Calculated properties

* TaO glass (atomic ratio Ta:O = 28.6:71.4), silver substituting for tantalum, E_F = E_VBM, μ_Ag = E(fcc Ag), μ_Ta = E(bcc Ta), energies per atom, average over sites: r²SCAN (remark: the same calculation in HSE06 failed its lab check; a learned potential made the glass) formation energy in charge state -1 13.03 eV, formation energy in charge state -2 14.08 eV, formation energy in charge state -3 15.54 eV, formation energy in charge state -4 17.41 eV
* YO glass (atomic ratio Y:O = 40:60), nickel interstitial, at the VBM, averaged over sites, with fcc nickel as the elemental reference: r²SCAN (remark: the same calculation in HSE06 failed its lab check; a learned potential made the glass) formation energy in charge state +4 -2.81 eV
* LaAlO glass (atomic ratio La:Al:O = 20:20:60), silver interstitial, at the VBM, averaged over sites, with fcc silver as the elemental reference: r²SCAN (remark: the same calculation in HSE06 failed its lab check; a learned potential made the glass) formation energy in charge state +3 -0.75 eV
* GeO glass (atomic ratio Ge:O = 33.3:66.7), titanium interstitial, mean of the sampled sites, E_F = E_v, relative to elemental Ti in the ω phase: r²SCAN (remark: the same calculation in HSE06 failed its lab check; a learned potential made the glass) formation energy in charge state +2 -6.32 eV